Calculated properties

Formula; Symmetry; Case; Functional; Remark; Result
NaTiRuO4; P-1; -; a learned potential, on a structure that the potential relaxed and DFT didn't; -; "volume after relaxation with a machine-learning interatomic potential instead of DFT 12.00 Å^3/atom; energy of formation ΔEf from a machine-learned interatomic potential at the geometry optimized with that potential rather than DFT -2.143 eV per atom; MLIP energy above competing phases (MLIP-relaxed structure, no DFT relaxation) 61 meV atom⁻¹"
WRe2B; Cmcm; -; DFT-r2SCAN; -; "calculated density 18.71 g/cm3; signed distance to the hull of all other phases (positive above) -34 meV atom⁻¹; cohesive energy (E_coh) 7.56 eV per atom; DOS at the Fermi level 0.43 per eV per atom"
Cr4NaO2N3; R-3m; double counting: following, kelvin: 600; PBEsol+DMFT at 600 K, paramagnetic; -; "paramagnetic DMFT band gap 1.0 eV; largest screened local moment along one axis from paramagnetic DMFT 2.9 Bohr magnetons; largest DMFT instantaneous local moment m_inst along the spin quantisation axis 3.03 Bohr magnetons"
K2CS3·2H2O; P1; -; DFT-r2SCAN; -; atomic volume 17.3 Å^3/atom
hexagonal GeSb4Te7; P-3m1; -; r2SCAN+rVV10; the crystal is unstable; energy released on O2 uptake 5.76 eV per molecule
La4Fe3O12; P-1; -; r2SCAN+U; -; "calculated density 6.37 g/cm3; signed distance to the hull of all other phases (positive above) 50 meV atom⁻¹"
FeCdF4; Pmn21; -; r2SCAN+U; -; ΔEf -2.49 eV per atom
Ni2Mg3F12; Cmmm; -; r2SCAN+U; -; magnetic moment 0.00 μ_B/atom
barium chromate(V); C2; -; DFT-r2SCAN; -; magnetic moment 0.15 μ_B/atom
triclinic sodium copper trifluoride; -; -; DFT-r2SCAN; -; "largest atomic magnetic moment 0.75 Bohr magnetons; μ0M 0.00 T; energy by which FM order is favored over the best competing order -25 meV per magnetic atom"
KSiB6P; R3m; -; DFT-HSE06; -; theoretical band-gap energy 3.70 eV
CrCo3KS5; R3m; -; DFT-r2SCAN; -; magnetic moment 0.00 μ_B/atom
Si3O5F2; Ama2; -; DFT-r2SCAN; without LO-TO splitting; highest optical phonon frequency at Γ 1226 cm-1
BeOsCo; Imma; -; DFT-r2SCAN; -; magnetic moment 0.00 μ_B/atom
Na3LaSb2; Pmn21; -; DFT-HSE06; -; theoretical band-gap energy 1.30 eV
HgCu2SiS4; I-4; -; r2SCAN+rVV10; -; ΔEf -0.47 eV per atom